Calculated properties

At the LC-ωPBE-D3(BJ)/SMD//B3LYP-D4 level, the reaction HF + SiH(OH)2(SiH3) → SiF(OH)2(SiH3) + H2 in aqueous solution (undissociated solutes at 1 mol L⁻¹ in pure water, no explicit solvent molecules) (remark: checked against only a few measurements; the continuum hydrates HF too weakly) shows a change in Gibbs energy on reaction at 25 °C of -121.4 kJ mol⁻¹.

At the ωB97M-V/SMD//B3LYP-D4 level, the reaction HF + SiH2(GeH3)2 → SiHF(GeH3)2 + H2 in aqueous solution (undissociated solutes at 1 mol L⁻¹ in pure water, no explicit solvent molecules) (remark: checked against only a few measurements; the continuum hydrates HF too weakly) shows a change in Gibbs energy on reaction at 25 °C of -76.9 kJ mol⁻¹ and an electronic energy change of the reaction of -72.6 kJ mol⁻¹.

At the DLPNO-CCSD(T)/CBS//B3LYP-D4 plus ωB97M-V/SMD solvation level, the aqueous reaction H2O2 + SiH(OH)2(SiH3) → H2O + Si(OH)3(SiH3) (undissociated molecules at 1 mol/L in pure water, no explicit solvent) (remark: checked against only a few measurements) shows a change in Gibbs energy on reaction at 25 °C of -459.9 kJ mol⁻¹.

According to r2SCAN-D4/SMD//B3LYP-D4, the aqueous reaction HF + SiH(GeH3)3 → SiHF(GeH3)2 + GeH4 (undissociated molecules at 1 mol/L in pure water, no explicit solvent) (remark: checked against only a few measurements; the continuum hydrates HF too weakly) has a change in Gibbs energy on reaction at 25 °C of -78.5 kJ mol⁻¹.

At the PBE0-D3(BJ)/SMD//B3LYP-D4 level, the reaction HF + Ge(OH)3(NHGeH3) → GeH3(NH2) + GeF(OH)3 in aqueous solution (undissociated solutes at 1 mol L⁻¹ in pure water, no explicit solvent molecules) (remark: checked against only a few measurements; the continuum hydrates HF too weakly) shows a change in Gibbs energy on reaction at 25 °C of -34.4 kJ mol⁻¹.

According to PBE0-D3(BJ)/SMD//B3LYP-D4, the aqueous reaction Si(OH)2(CH3)(OSiH3) + HF → SiF(OH)2(CH3) + SiH3(OH) (undissociated molecules at 1 mol/L in pure water, no explicit solvent) (remark: checked against only a few measurements; the continuum hydrates HF too weakly) has a change in Gibbs energy on reaction at 25 °C of -32.7 kJ mol⁻¹.

According to PBE0-D3(BJ)/SMD//B3LYP-D4, the reaction H2O + SnH3(SiH3) → SiH3(OH) + SnH4 in aqueous solution (undissociated solutes at 1 mol L⁻¹ in pure water, no explicit solvent molecules) (remark: checked against only a few measurements) has a change in Gibbs energy on reaction at 25 °C of -42.0 kJ mol⁻¹.

At the ωB97M-V/SMD//B3LYP-D4 level, the aqueous reaction HBr + Hf(OH)3(OHf(OH)3) → HfBr(OH)3 + Hf(OH)4 (undissociated molecules at 1 mol/L in pure water, no explicit solvent) (remark: checked against only a few measurements) shows a change in Gibbs energy on reaction at 25 °C of -34.9 kJ mol⁻¹ and an electronic energy change of the reaction of -25.0 kJ mol⁻¹.

At the DLPNO-CCSD(T)/CBS//B3LYP-D4 plus ωB97M-V/SMD solvation level, the aqueous conversion of Si(CH3)(OSiH3)3 and H3PO4 into CH4 and Si(OSiH3)3(OP(O)(OH)2) (undissociated solutes at 1 mol L⁻¹ in pure water, no explicit solvent molecules) (remark: checked against only a few measurements) shows a change in Gibbs energy on reaction at 25 °C of -90.4 kJ mol⁻¹.

At the DLPNO-CCSD(T)/CBS//B3LYP-D4 plus ωB97M-V/SMD solvation level, the formation of BF2(OH) and Si(OH)4 from HF and Si(OH)3(OBF(OH)) in an aqueous medium (undissociated solutes at 1 mol L⁻¹ in pure water, no explicit solvent molecules) (remark: ωB97M-V favors borates' fluorination far too much, to judge by measurements; the continuum hydrates HF too weakly) shows a change in Gibbs energy on reaction at 25 °C of -16.7 kJ mol⁻¹.

According to r2SCAN-D4/SMD//B3LYP-D4, the formation of SiF(OH)3 and Si(OH)4 from H2O and Si(OH)3(OSiF(OH)2) in an aqueous medium (undissociated solutes at 1 mol L⁻¹ in pure water, no explicit solvent molecules) (remark: checked against only a few measurements) has a change in Gibbs energy on reaction at 25 °C of 1.5 kJ mol⁻¹.

According to DLPNO-CCSD(T)/CBS//B3LYP-D4 plus ωB97M-V/SMD solvation, the reaction H2O + GeHF(SiH3)2 → GeHF(OH)(SiH3) + SiH4 in aqueous solution (undissociated solutes at 1 mol L⁻¹ in pure water, no explicit solvent molecules) (remark: checked against only a few measurements) has a change in Gibbs energy on reaction at 25 °C of -28.5 kJ mol⁻¹.

According to ωB97M-V/SMD//B3LYP-D4, the reaction H2O2 + In(OH)2(NH2)(H2O) → In(OH)2(ONH2)(H2O) + H2O in aqueous solution (undissociated solutes at 1 mol L⁻¹ in pure water, no explicit solvent molecules) (remark: checked against only a few measurements) has a change in Gibbs energy on reaction at 25 °C of -70.1 kJ mol⁻¹ and an electronic energy change of the reaction of -92.9 kJ mol⁻¹.

According to LC-ωPBE-D3(BJ)/SMD//B3LYP-D4, the reaction HF + Si(NH2)3(SiH3) → SiF(NH2)3 + SiH4 in aqueous solution (undissociated solutes at 1 mol L⁻¹ in pure water, no explicit solvent molecules) (remark: checked against only a few measurements; the continuum hydrates HF too weakly) has a change in Gibbs energy on reaction at 25 °C of -159.7 kJ mol⁻¹.

At the PBE0-D3(BJ)/SMD//B3LYP-D4 level, the reaction CH3COOH + Si(CH3)(OSiH3)3 → Si(CH3)(OSiH3)2(OC(O)(CH3)) + SiH3(OH) in aqueous solution (undissociated solutes at 1 mol L⁻¹ in pure water, no explicit solvent molecules) (remark: checked against only a few measurements) shows a change in Gibbs energy on reaction at 25 °C of 27.9 kJ mol⁻¹.

According to r2SCAN-D4/SMD//B3LYP-D4, the formation of SnF2(OH)2 and Sn(OH)4 from HF and Sn(OH)3(OSnF(OH)2) in an aqueous medium (undissociated solutes at 1 mol L⁻¹ in pure water, no explicit solvent molecules) (remark: checked against only a few measurements; the continuum hydrates HF too weakly) has a change in Gibbs energy on reaction at 25 °C of -27.3 kJ mol⁻¹.

At the ωB97M-V/SMD//B3LYP-D4 level, the aqueous reaction NH3 + Si(OH)2(OSiH3)2 → Si(OH)2(NH2)(OSiH3) + SiH3(OH) (undissociated molecules at 1 mol/L in pure water, no explicit solvent) (remark: checked against only a few measurements) shows a change in Gibbs energy on reaction at 25 °C of 50.1 kJ mol⁻¹ and an electronic energy change of the reaction of 53.6 kJ mol⁻¹.

According to r2SCAN-D4/SMD//B3LYP-D4, the reaction of H3PO4 with Si(OH)3(OHf(OH)3) in aqueous solution to form P(O)(OH)2(OHf(OH)3) and Si(OH)4 (undissociated solutes at 1 mol L⁻¹ in pure water, no explicit solvent molecules) (remark: checked against only a few measurements) has a change in Gibbs energy on reaction at 25 °C of -11.1 kJ mol⁻¹.

At the r2SCAN-D4/SMD//B3LYP-D4 level, Si(OH)3(OSi(OH)3) + H2O → 2 Si(OH)4 in water (undissociated solutes at 1 mol L⁻¹ in pure water, no explicit solvent molecules) (remark: checked against only a few measurements) shows a change in Gibbs energy on reaction at 25 °C of -0.7 kJ mol⁻¹.

According to LC-ωPBE-D3(BJ)/SMD//B3LYP-D4, the reaction H3PO4 + SiH(OH)(SiH3)2 → P(O)(OH)2(OSiH(OH)(SiH3)) + SiH4 in aqueous solution (undissociated solutes at 1 mol L⁻¹ in pure water, no explicit solvent molecules) (remark: checked against only a few measurements) has a change in Gibbs energy on reaction at 25 °C of -95.1 kJ mol⁻¹.

At the DLPNO-CCSD(T)/CBS//B3LYP-D4 plus ωB97M-V/SMD solvation level, the aqueous reaction HF + Si(OH)3(CH2NH2) → CH3(NH2) + SiF(OH)3 (undissociated molecules at 1 mol/L in pure water, no explicit solvent) (remark: checked against only a few measurements; the continuum hydrates HF too weakly) shows a change in Gibbs energy on reaction at 25 °C of -154.6 kJ mol⁻¹.

At the DLPNO-CCSD(T)/CBS//B3LYP-D4 plus ωB97M-V/SMD solvation level, the aqueous reaction H2O2 + Ge(OH)2(SiH3)2 → H2O + Ge(OH)2(SiH3)(OSiH3) (undissociated molecules at 1 mol/L in pure water, no explicit solvent) (remark: checked against only a few measurements) shows a change in Gibbs energy on reaction at 25 °C of -465.3 kJ mol⁻¹.

At the LC-ωPBE-D3(BJ)/SMD//B3LYP-D4 level, the aqueous reaction HF + SiH(OH)(GeH3)(SiH3) → SiF(OH)(GeH3)(SiH3) + H2 (undissociated molecules at 1 mol/L in pure water, no explicit solvent) (remark: checked against only a few measurements; the continuum hydrates HF too weakly) shows a change in Gibbs energy on reaction at 25 °C of -103.5 kJ mol⁻¹.

At the LC-ωPBE-D3(BJ)/SMD//B3LYP-D4 level, the aqueous reaction Si(OH)3(NH2) + H3PO4 → NH3 + Si(OH)3(OP(O)(OH)2) (undissociated molecules at 1 mol/L in pure water, no explicit solvent) (remark: checked against only a few measurements) shows a change in Gibbs energy on reaction at 25 °C of -35.6 kJ mol⁻¹.

At the PBE0-D3(BJ)/SMD//B3LYP-D4 level, the reaction producing Al(OH)2(NH2)(H2O) plus Al(OH)3(H2O) from Al(OH)2(NHAl(OH)2(H2O))(H2O) and H2O in aqueous medium (undissociated solutes at 1 mol L⁻¹ in pure water, no explicit solvent molecules) (remark: checked against only a few measurements) shows a change in Gibbs energy on reaction at 25 °C of -27.0 kJ mol⁻¹.

According to DLPNO-CCSD(T)/CBS//B3LYP-D4 plus ωB97M-V/SMD solvation, the aqueous reaction HF + Si(OH)3(OSi(OH)(OSi(OH)3)2) → Si(OH)4 + Si(OH)3(OSiF(OH)(OSi(OH)3)) (undissociated solutes at 1 mol L⁻¹ in pure water, no explicit solvent molecules) (remark: checked against only a few measurements; the continuum hydrates HF too weakly) has a change in Gibbs energy on reaction at 25 °C of -19.2 kJ mol⁻¹.

At the PBE0-D3(BJ)/SMD//B3LYP-D4 level, the reaction H2O + SiH(OH)(SiH3)(OSiH3) → Si(OH)2(SiH3)(OSiH3) + H2 in aqueous solution (undissociated solutes at 1 mol L⁻¹ in pure water, no explicit solvent molecules) (remark: checked against only a few measurements) shows a change in Gibbs energy on reaction at 25 °C of -83.9 kJ mol⁻¹.

According to LC-ωPBE-D3(BJ)/SMD//B3LYP-D4, the aqueous reaction HF + H16OSi10 (SMILES O[Si]12[SiH2][SiH]3[SiH2][SiH]([SiH2][SiH]([SiH2]3)[SiH2]1)[SiH2]2) → H17FOSi10 (SMILES O[Si]1(F)[SiH2][SiH]2[SiH2][SiH]([SiH3])[SiH2][SiH]([SiH2]2)[SiH2]1) (undissociated solutes at 1 mol L⁻¹ in pure water, no explicit solvent molecules) (remark: checked against only a few measurements; the continuum hydrates HF too weakly) has a change in Gibbs energy on reaction at 25 °C of -76.0 kJ mol⁻¹.

At the PBE0-D3(BJ)/SMD//B3LYP-D4 level, the aqueous reaction H2O + H16Si10 (SMILES [SiH2]1[SiH]2[SiH2][SiH]3[SiH2][SiH]1[SiH2][SiH]([SiH2]2)[SiH2]3) → H18OSi10 (SMILES O[SiH2][SiH]1[SiH2][SiH]2[SiH2][SiH2][SiH2][SiH]([SiH2]1)[SiH2]2) (undissociated solutes at 1 mol L⁻¹ in pure water, no explicit solvent molecules) (remark: checked against only a few measurements) shows a change in Gibbs energy on reaction at 25 °C of -11.1 kJ mol⁻¹.

At the DLPNO-CCSD(T)/CBS//B3LYP-D4 plus ωB97M-V/SMD solvation level, the aqueous reaction H3PO4 + Zn(OH)(OGa(OH)2(H2O))(H2O)2 → P(O)(OH)2(OGa(OH)2(H2O)) + Zn(OH)2(H2O)2 (undissociated solutes at 1 mol L⁻¹ in pure water, no explicit solvent molecules) (remark: checked against only a few measurements) shows a change in Gibbs energy on reaction at 25 °C of 25.1 kJ mol⁻¹.

At the DLPNO-CCSD(T)/CBS//B3LYP-D4 plus ωB97M-V/SMD solvation level, the reaction NH2OH + Si(OH)3(NHSiH3) → Si(OH)3(ONH2) + SiH3(NH2) in aqueous solution (undissociated solutes at 1 mol L⁻¹ in pure water, no explicit solvent molecules) (remark: checked against only a few measurements) shows a change in Gibbs energy on reaction at 25 °C of -23.5 kJ mol⁻¹.

At the LC-ωPBE-D3(BJ)/SMD//B3LYP-D4 level, the aqueous reaction HCl + Ga(OH)2(OGaF(OH)(H2O))(H2O) → GaFCl(OH)(H2O) + Ga(OH)3(H2O) (undissociated molecules at 1 mol/L in pure water, no explicit solvent) (remark: checked against only a few measurements) shows a change in Gibbs energy on reaction at 25 °C of -22.0 kJ mol⁻¹.